First-principles data

CuO₂Rb₅Te [#123] / PBEsol / mean atomic volume: 31.9 A^3/atom